formula & symmetry & system & functional & result \\
\hline
half-Heusler HfPdSn & - & - & PET-OMat-S (machine-learned potential) & enthalpy of formation -0.72 eV/atom \\
LaGaO3 & Pm-3m & - & DFT (r2SCAN) & conduction-band effective mass 0.58 mₑ \\
SrS$_{2}$ (strontium sulfide) & I4/mmm & - & DFT (PBEsol) & enthalpy of formation -1.34 eV/atom \\
S1 Te1 W1 & - & 2D sheet, 180°-twisted bilayer, S-on-Te stacking & PBE+D3(BJ) & a-axis lattice constant 3.320 Å; average nearest-neighbour interatomic distance 2.522 Å; separation of the outermost nuclei along the surface normal 10.47 Å; center-to-center interlayer distance 7.060 Å \\
intermetallic AgPd & Pmmm & SL with (m, n) = (3, 3) & DFT (PBE) & free-carrier plasma energy averaged over all directions 4.919 eV; direction-averaged resistivity scaling figure of merit (ρ$_{0λ}$) 11.11 10⁻¹⁶ Ω m² \\
Ge1 Ni1 Ru1 Si1 & P1 & SL with (m, n) = (4, 4) & DFT (PBE) & ρ 8.217 g/cm3; average nearest-neighbour interatomic distance 2.390 Å; a-axis lattice constant 4.683 Å; b-axis length 4.733 Å; unit-cell edge length c 9.502 Å; average distance d$_{avg}$ from Ru to the 13 nearest atoms 2.735 Å \\
HfTiPdZn & P4mm & 1 + 1 superlattice & DFT (PBE) & computed VBM–CBM gap 0.00 eV \\
In$_{2}$AlGaP$_{4}$ (indium aluminum gallium phosphide) & Pc & SL with (m, n) = (2, 2) & GFN1-xTB (tight binding) & average volume per atom 23.9 Å3/atom \\